optB86b-vdW predicts that an As substitutional on P (AsP) (next to 2 Pd and 2 Si) in PdSi<sub>2</sub>P<sub>3</sub> (Imm2, orthorhombic) (1 out of 15) (remark: doubtful: it includes the strain energy of another functional's geometry) has a substitution energy of 0.37 eV.
MACE-MPA-0 (machine-learned potential) predicts that a Fe substitutional on Al (FeAl) in MnCo<sub>2</sub>Al (Fm-3m, cubic) (1 out of 8) has a substitution energy of 1.74 eV.
OFR2 gives a Zn substitutional on Al (ZnAl) in CaCuAl (P31m, trigonal) (1 out of 9) (remark: doubtful: it includes the strain energy of another functional's geometry) a substitution energy of 0.34 eV.
PET-OMat-S (machine-learned potential) gives Al substituting for Ga (site 1 of 2) in AgGa2Se4 (I-4) (1 in 10) a substitution energy of -0.62 eV.
r2SCAN+SOC gives a Si substitutional on P (SiP) in BaScP<sub>2</sub>O<sub>8</sub> (P-3m1, trigonal) (1 out of 6) (remark: doubtful: it includes the strain energy of another functional's geometry) a substitution energy of 2.00 eV.
r2SCAN meta-GGA predicts that a Cl substitutional on Br (ClBr) in a sheet of Cu<sub>2</sub>MoBr<sub>6</sub> (1 out of 24) (remark: doubtful: it includes the strain energy of another functional's geometry) has a substitution energy of -0.33 eV.
r2SCAN-L predicts that an Au substitutional on W (AuW) in WAs<sub>2</sub> (C2/m, monoclinic) (1 out of 12) (remark: doubtful: it includes the strain energy of another functional's geometry) has a substitution energy of 1.65 eV.
HSE06 hybrid DFT gives a K substitutional on Ba (KBa) in BaI<sub>2</sub>O<sub>6</sub> (C2/c, monoclinic) (1 out of 4) (remark: doubtful: it includes the strain energy of another functional's geometry) a substitution energy of 6.21 eV.
r2SCAN+SOC predicts that Al substituting for Au in A15 V3Au (Pm-3n) (1 in 8) has a substitution energy of -0.92 eV.
r2SCAN+D3(BJ) predicts that a Sb substitutional on Te (SbTe) (site 3 of 7) in ordered Cd<sub>0.875</sub>Zn<sub>0.125</sub>Se<sub>0.125</sub>Te<sub>0.875</sub> (Cm, monoclinic) (1 out of 21) (remark: doubtful: it includes the strain energy of another functional's geometry) has a substitution energy of 1.77 eV.
HSE06 hybrid DFT predicts that a Sn substitutional on In (SnIn) in SrMg<sub>5</sub>In<sub>2</sub> (Immm, orthorhombic) (1 out of 6) (remark: doubtful: it includes the strain energy of another functional's geometry) has a substitution energy of -0.39 eV.
PET-OMat-S (machine-learned potential) gives a Ge substitutional on In (GeIn) (site 4 of 5) in ordered In<sub>0.875</sub>Ga<sub>0.125</sub>P<sub>0.75</sub>Sb<sub>0.25</sub> (Cm, monoclinic) (1 out of 14) a substitution energy of 0.69 eV.